Computed values

Task: estimate the GGA-PBEsol result for S_Mo at the (114)[1-10] symmetric tilt grain boundary in C11b MoSi2 (one solute atom per 0.81 nm²) (remark: not checked against measurements; the solute relaxes over 1 Å off that site).
Answer: solute binding energy at the most stable site relative to a substitutional site in bulk MoSi2, negative if bound -2.08 eV